Calculated properties

According to HSE12, monoclinic BaSrMg4As4 (C2/m, #12) (remark: doubtful: it includes the strain energy of another functional's geometry) has a ΔH_mix relative to BaMg2As2 (P-3m1) and SrMg2As2 (P-3m1) of 5.392 meV atom⁻¹.